Simulation summary

amorphous In-Ga-Zn-O (In:Ga:Zn = 1:3:2), Ga atom (neighbours O at 1.85, 1.86 and 1.90 Å; H at 1.62 Å; nearest metal Ga at 2.83 Å; 1.62 Å from the defect) at an O vacancy holding one H (charge 0; as H on metal; the missing O was bonded to 2 Ga and 1 Zn; nearest metals Ga at 1.8 Å, Ga at 1.9 Å, Zn at 2.6 Å, Ga at 3.5 Å and Zn at 3.6 Å) by r2SCAN (remark: a learned potential made the glass; this form is never the stable one in HSE06) -> net s spin on the atom (in its PAW sphere) 0.045 electrons, net p spin on the atom (in its PAW sphere) 0.043 electrons, net d spin on the atom (in its PAW sphere) 0.001 electrons
amorphous In-Ga-Zn-O (In:Ga:Zn = 1:4:1), Ga atom (neighbours O at 1.87, 1.88, 1.89, 1.99 and 2.12 Å; nearest metal Zn at 2.88 Å; 2.62 Å from the defect) at interstitial H (charge 0; as H on metal; nearest metals Zn at 2.0 Å, Ga at 2.1 Å, Ga at 2.6 Å, Ga at 2.9 Å and Ga at 3.2 Å) by HSE06 on r²SCAN geometries (remark: a learned potential made the glass; this form is never the stable one in HSE06) -> net s spin on the atom (in its PAW sphere) -0.002 electrons, net p spin on the atom (in its PAW sphere) -0.003 electrons, net d spin on the atom (in its PAW sphere) 0.000 electrons
amorphous InGaZnO4, O atom (neighbours Ga at 1.85 Å (which has 4 O), In at 2.12 Å (5 O), In at 2.19 Å (4 O); 3.22 Å from the defect) at an O vacancy (charge +1; the missing O was bonded to 1 In and 3 Zn; nearest metals Zn at 1.9 Å, Zn at 2.0 Å, In at 2.2 Å, Zn at 2.4 Å and Ga at 3.4 Å) by HSE06 on r²SCAN geometries (remark: a learned potential made the glass; it may ionize in a larger cell; this form is never the stable one in HSE06) -> net s spin on the atom (in its PAW sphere) 0.013 electrons, net p spin on the atom (in its PAW sphere) 0.039 electrons
amorphous In-Ga-Zn-O (In:Ga:Zn = 2:3:1), O atom (neighbours Ga at 1.83 Å (which has 4 O), Ga at 1.84 Å (3 O), Zn at 1.96 Å (4 O); 2.39 Å from the defect) at an O vacancy (charge +1; the missing O was bonded to 2 In and 1 Ga; nearest metals Ga at 1.6 Å, In at 2.5 Å, In at 2.6 Å, Zn at 2.9 Å and Ga at 2.9 Å) by HSE06 on r²SCAN geometries (remark: a learned potential made the glass; this form is never the stable one in HSE06) -> net s spin on the atom (in its PAW sphere) 0.010 electrons, net p spin on the atom (in its PAW sphere) 0.040 electrons
amorphous Ga-Zn oxide (Ga:Zn = 5:1), Ga atom (neighbours O at 1.81, 1.84 and 1.85 Å; H at 1.59 Å; nearest metal Ga at 3.06 Å; 1.59 Å from the defect) at an O vacancy holding one H (charge 0; as H on metal; the missing O was bonded to 3 Ga and 1 Zn; nearest metals Ga at 1.6 Å, Ga at 1.9 Å, Ga at 2.3 Å, Zn at 2.7 Å and Ga at 3.4 Å) by LAK on r²SCAN geometries (remark: a learned potential made the glass; this form is never the stable one in HSE06) -> net s spin on the atom (in its PAW sphere) 0.026 electrons, net p spin on the atom (in its PAW sphere) 0.033 electrons, net d spin on the atom (in its PAW sphere) 0.004 electrons
amorphous In-Ga-Zn oxide (In:Ga:Zn = 1:3:6), In atom (neighbours O at 2.06, 2.07, 2.10, 2.13 and 2.24 Å; nearest metal Zn at 3.20 Å; 5.04 Å from the defect) at an O vacancy (charge +1; the missing O was bonded to 2 Ga and 1 Zn; nearest metals Ga at 1.7 Å, Zn at 2.6 Å, Zn at 3.1 Å, Ga at 3.2 Å and Zn at 3.5 Å) by LAK on r²SCAN geometries (remark: a learned potential made the glass; this form is never the stable one in HSE06) -> net s spin on the atom (in its PAW sphere) 0.008 electrons, net p spin on the atom (in its PAW sphere) 0.004 electrons, net d spin on the atom (in its PAW sphere) 0.001 electrons
amorphous Ga2O3, O atom (neighbours Ga at 1.88 Å (which has 5 O), Ga at 1.90 Å (5 O), Ga at 1.95 Å (5 O); H at 2.21 Å; 2.21 Å from the defect) at interstitial H (charge 0; as H on metal; nearest metals Ga at 1.8 Å, Ga at 2.5 Å, Ga at 2.5 Å, Ga at 2.8 Å and Ga at 3.0 Å) by HSE06 on r²SCAN geometries (remark: a learned potential made the glass; this form is never the stable one in HSE06) -> net s spin on the atom (in its PAW sphere) 0.005 electrons, net p spin on the atom (in its PAW sphere) 0.051 electrons
amorphous In-Zn oxide (In:Zn = 1:2), In atom (neighbours O at 2.11, 2.14, 2.16, 2.20, 2.22 and 2.28 Å; nearest metal Zn at 2.92 Å; 2.82 Å from the defect) at interstitial H (charge 0; as H on metal; nearest metals Zn at 1.7 Å, In at 2.0 Å, Zn at 2.3 Å, In at 2.8 Å and In at 2.9 Å) by LAK on r²SCAN geometries (remark: a learned potential made the glass; the structure isn't a minimum in HSE06; this form is never the stable one in HSE06) -> net s spin on the atom (in its PAW sphere) -0.002 electrons, net p spin on the atom (in its PAW sphere) -0.002 electrons, net d spin on the atom (in its PAW sphere) -0.001 electrons
amorphous In-Zn mixed oxide with a molar In-to-Zn ratio of 1:3, H atom (neighbours In at 1.83 Å (which has 4 O), Zn at 1.86 Å (3 O); nearest O at 2.56 and 2.76 Å) at an O vacancy holding two H (charge +1; as two H on metals; the missing O was bonded to 1 In and 3 Zn; nearest metals In at 1.9 Å, Zn at 2.1 Å, Zn at 2.2 Å, Zn at 2.4 Å and In at 3.3 Å) by LAK on r²SCAN geometries (remark: a learned potential made the glass; the structure isn't a minimum in HSE06; this form is never the stable one in HSE06) -> net s spin on the atom (in its PAW sphere) 0.002 electrons
amorphous Ga-Zn mixed oxide with a molar Ga-to-Zn ratio of 1:1, Zn atom (neighbours O at 1.94, 2.00, 2.02 and 2.03 Å; nearest metal Zn at 2.78 Å; 4.99 Å from the defect) at an O vacancy holding one H (charge 0; as H on metal; the missing O was bonded to 1 Ga and 3 Zn; nearest metals Ga at 1.9 Å, Zn at 2.4 Å, Zn at 2.6 Å, Ga at 2.8 Å and Zn at 2.9 Å) by LAK on r²SCAN geometries (remark: a learned potential made the glass; this form is never the stable one in HSE06) -> net s spin on the atom (in its PAW sphere) -0.003 electrons, net p spin on the atom (in its PAW sphere) 0.002 electrons, net d spin on the atom (in its PAW sphere) 0.012 electrons
amorphous In-Ga oxide (In:Ga = 1:5), O atom (neighbours Ga at 1.91 Å (which has 4 O), Ga at 1.92 Å (4 O), In at 2.12 Å (5 O); 1.93 Å from the defect) at an O vacancy (charge +1; the missing O was bonded to 1 In and 2 Ga; nearest metals Ga at 1.6 Å, Ga at 1.7 Å, In at 2.6 Å, Ga at 3.3 Å and In at 3.7 Å) by r2SCAN (remark: a learned potential made the glass; this form is never the stable one in HSE06) -> net s spin on the atom (in its PAW sphere) 0.009 electrons, net p spin on the atom (in its PAW sphere) 0.045 electrons
amorphous In-Ga mixed oxide with a molar In-to-Ga ratio of 2:1, O atom (neighbours Ga at 1.86 Å (which has 4 O), In at 2.22 Å (5 O), In at 2.24 Å (6 O); 2.43 Å from the defect) at an O vacancy (charge +1; the missing O was bonded to 2 In and 2 Ga; nearest metals In at 1.8 Å, Ga at 2.0 Å, In at 2.3 Å, Ga at 2.8 Å and Ga at 3.4 Å) by HSE06 on r²SCAN geometries (remark: a learned potential made the glass; it may ionize in a larger cell; this form is never the stable one in HSE06) -> net s spin on the atom (in its PAW sphere) 0.010 electrons, net p spin on the atom (in its PAW sphere) 0.048 electrons